Simulation summary

## CsLiTeCl6 (P312), neutral interstitial chlorine (Cl_{i}), 27-atom cell, from the pure elements
HSE06 hybrid DFT results
remark: doubtful: it includes the strain energy of another functional's geometry
formation energy: 1.13 eV

## Mo3N2 (R-3m), oxygen-on-nitrogen substitution (O_{N}), 1 in 14
DFT-LDA results
remark: doubtful: it includes the strain energy of another functional's geometry
substitution energy: -0.58 eV